Simulation summary

Within DFT (r2SCAN), tetragonal Sc2RuAl4Ge2 [I4/mmm, No. 139] is found to have a zz component of the Ge electric-field-gradient tensor in its principal axis system of -1.22 ×10²¹ V/m², an asymmetry parameter η of the Ge EFG tensor of 0.00, an absolute value of eQV_zz/h at the germanium nucleus of 5.78 MHz and a highest-frequency Ge NQR line of 0.964 MHz. Ca3Ag2Zn2P4 [P-3m1] was studied in DFT (r2SCAN), where its ΔEf equals -0.82 eV/atom. Within r2SCAN shifted to the HSE06 gap, BaPO3F [P21/c] is found to have a refractive index in the long-wavelength limit of 1.62, an ion-clamped dielectric constant of 2.61, a refractive index n (λ = 589 nm) of 1.63, a long-wavelength Δn of 0.012, an optical anisotropy Δn (589 nm) of 0.012 and an Abbe coefficient of 78. Within DFT (r2SCAN), monoclinic Pd4Cu3Sb2 [C2/m, No. 12] is found to have a small-sphere absorption in water over the 400–700 nm range of 22 μm²/μm³ and a small-sphere absorption in water over the 700–1350 nm range of 5.4 μm²/μm³. Within r2SCAN+U, monoclinic CoAlTeO6 [C2/c, No. 15] is found to have a mean Bader atomic volume of cobalt of 8.0 Å^3, a mean Bader atomic volume of aluminum of 3.1 Å^3, a mean Bader atomic volume of tellurium of 8.3 Å^3 and a mean Bader atomic volume of oxygen of 11.9 Å^3. hexagonal BaHg2 [P6/mmm, No. 191] was studied in DFT (r2SCAN), where its avg. Bader charge (Ba) equals 1.29 e and its avg. Bader charge (Hg) equals -0.64 e. monoclinic BaSr2VF8 [P2/m, No. 10] was studied in hybrid DFT (HSE06), where its calculated band-gap energy equals 3.51 eV. Within DFT (r2SCAN), triclinic Rh7Ir4Pt [P-1, No. 2] is found to have a worst-axis resistivity scaling figure of merit ρ0 × λ of 7.42 ×10⁻¹⁶ Ω m². Within DFT (r2SCAN), GeSi [C2/m] is found to have a bulk modulus B0 of 79 GPa. trigonal Ca2Au6Ge [P-3m1, No. 164] was studied in DFT (r2SCAN), where its mean Bader atomic volume of calcium equals 13.3 Å^3, its mean Bader atomic volume of gold equals 23.7 Å^3 and its mean Bader atomic volume of germanium equals 15.6 Å^3. Within r2SCAN + spin-orbit coupling, monoclinic LaCuTe2 [P2_1/c, No. 14] is found to have a bandgap (r2SCAN, SOC included) of 0.68 eV. trigonal BaBiAsO6 [P312, No. 149] was studied in DFT (r2SCAN), where its K/G equals 2.36, its longitudinal wave velocity equals 4.91 km/s, its transverse sound velocity equals 2.55 km/s, its vm equals 2.86 km/s, its Debye temperature (ΘD) equals 341 K and its minimum lattice contribution to the thermal conductivity equals 0.90 W/(m·K). Within DFT (r2SCAN), the 155Gd Mössbauer spectrum of GdTa4O12 [Pm] is found to have a δ(Gd) relative to the SmPd3 source of 0.61 mm/s, a Gd quadrupole coupling constant of 4.70 mm/s, a zz component of the Gd electric-field-gradient tensor in its principal axis system of 10.7 ×10²¹ V/m² and an asymmetry parameter η of the Gd EFG tensor of 0.07. monoclinic TaMn2Pd8 [C2/m, No. 12] was studied in DFT (r2SCAN), where its mean Bader atomic volume of tantalum equals 12.8 Å^3, its mean Bader atomic volume of manganese equals 11.3 Å^3 and its mean Bader atomic volume of palladium equals 16.2 Å^3. Within r2SCAN+rVV10, tetragonal Sr2CaSbN [P4/mmm, No. 123] is found to have a ∂Eg/∂p of -33.3 meV/GPa, a calculated dE_g/d ln V of 1.84 eV, a calculated aV (lowest direct gap) of 1.84 eV and a K of 55.4 GPa. Within DFT (r2SCAN), cubic Co3Al3Si4 [Im-3m, No. 229] is found to have a zz component of the Co electric-field-gradient tensor in its principal axis system of 0.58 ×10²¹ V/m², an asymmetry parameter η of the Co EFG tensor of 0.00, an absolute value of eQV_zz/h at the cobalt nucleus of 5.88 MHz, a highest-frequency Co NQR line of 1.26 MHz, a zz component of the Al electric-field-gradient tensor in its principal axis system of -5.93 ×10²¹ V/m² and an asymmetry parameter η of the Al EFG tensor of 0.00. monoclinic K2InAs2 [C2/m, No. 12] was studied in r2SCAN+rVV10, where its ε2 at 0.5 eV excluding the intraband (Drude) term equals 1.0, its ε2 at 0.75 eV excluding the intraband (Drude) term equals 0.71, its ε2 at 1 eV excluding the intraband (Drude) term equals 1.7, its ε2 at 1.25 eV excluding the intraband (Drude) term equals 2.3, its ε2 at 1.5 eV excluding the intraband (Drude) term equals 2.6 and its ε2 at 2 eV excluding the intraband (Drude) term equals 5.2. monoclinic Er2SiO5 [P2_1/c, No. 14] was studied in r2SCAN shifted to the HSE06 gap, where its refractive index at 589 nm for light polarized at 31° to a equals 1.83, its index of refraction for b-polarized light (589 nm) equals 1.84 and its RI at 589 nm (46° from the c axis) equals 1.85. In experiments on Er2SiO5 (C2/c), the refractive index is 1.807 (at 589 nm, least principal value). Within DFT (r2SCAN), HgIrF6 [R-3] is found to have a total magnetic moment per atom of 0.00 μ_B/atom. cubic Sr3Ir4Zn4 [I-43m, No. 217] was studied in DFT (r2SCAN), where its shear modulus equals 45.8 GPa, its tensile modulus equals 118 GPa, its Poisson's ratio (μ) equals 0.29, its crystal density equals 9.18 g/cc, its K equals 93.1 GPa and its universal anisotropy index (5G_V/GR + KV/KR − 6) equals 0.05. Within r2SCAN+rVV10 shifted to the HSE06 gap, C14H12N2NiO4 [P21/c] is found to have a RI at 589 nm (43° from the c axis) of 1.57, an index of refraction for b-polarized light (589 nm) of 2.05 and a refractive index at 589 nm for light polarized at 42° to a of 2.27. Within r2SCAN shifted to the HSE06 gap, orthorhombic BaInF5 [Immm, No. 71] is found to have a n (E ∥ a, λ = 589 nm) of 1.42, an index of refraction for b-polarized light (589 nm) of 1.41 and a nc(589 nm) of 1.43. Within DFT (r2SCAN), triclinic ZnV2O6 [P-1, No. 2] is found to have an elastic constant C45 of -11.3 GPa, an elastic constant C46 of 4.2 GPa and an elastic constant C56 of -3.4 GPa. Within DFT (r2SCAN), monoclinic TiTa2W8 [C2/m, No. 12] is found to have an unscreened Drude plasma energy of 5.95 eV, a smallest principal Drude plasma energy ħω_p of 5.39 eV, an energy of the lowest-lying plasmon of 15.45 eV, a Q_LSP (−ε′/ε″) at 633 nm of 0.06, a solar energy absorption of an opaque layer of 37 % and a luminous transmittance of a 10 nm thick film of 20 %. cubic Cr [Im-3m, No. 229] was studied in DFT (r2SCAN), where its elastic constant C11 equals 303 GPa, its elastic constant C12 equals 8.5 GPa and its elastic constant C44 equals 107 GPa. In the lab, it shows a C11 of 346 GPa (single crystal), a C12 of 67.8 GPa (bcc, single crystal, 298 K) and a C44 of 99 GPa (bcc, 298 K). triclinic KScGe2Br8 [P-1, No. 2] was studied in r2SCAN+rVV10, where its effective mass of electrons at an angle of 6° to [1−1−1] equals 0.67 m_e, its effective mass of electrons at an angle of 25° to [111] equals 2.0 m_e and its effective mass of electrons at an angle of 7° to [01−1] equals 28 m_e. Within DFT (r2SCAN), cubic HfMnCo2 [Fm-3m, No. 225] is found to have a d ln M/d ln V of 0.73 and a K of 166 GPa. trigonal Li14Tc2N9 [P-3, No. 147] was studied in DFT (r2SCAN), where its total magnetic moment per atom equals 0.04 μ_B/atom. triclinic CsWH2F8 [P-1, No. 2] was studied in r2SCAN+U, where its mean Bader atomic volume of cesium equals 36.2 Å^3, its mean Bader atomic volume of tungsten equals 9.4 Å^3, its mean Bader atomic volume of hydrogen equals 1.1 Å^3 and its mean Bader atomic volume of fluorine equals 16.8 Å^3. tetragonal La2YAlO [P4/mmm, No. 123] was studied in DFT (r2SCAN), where its partial DOS of La 5d states at EF per eV and La atom equals 0.91, its partial DOS of La 4f states at EF per eV and La atom equals 0.12, its partial DOS of Y 4d states at EF per eV and Y atom equals 0.77, its partial DOS of Al 3p states at EF per eV and Al atom equals 0.28 and its partial DOS of O 2p states at EF per eV and O atom equals 0.065. Within r2SCAN+rVV10, rhombohedral Ba4Pt2Br [R-3m, No. 166] is found to have an ε2 at 3 eV excluding the intraband (Drude) term of 3.5 and an ε2 at 5 eV excluding the intraband (Drude) term of 3.2. Within DFT (r2SCAN), tetragonal La3Ga2 [P4/mbm, No. 127] is found to have an avg. Bader charge (La) of 0.97 e and an avg. Bader charge (Ga) of -1.45 e.